DFT results

| crystal | symmetry | functional | incompressibility [GPa] |
|---|---|---|---|
| Au3Co2Ta3 | P2/m | r2SCAN meta-GGA | 189 |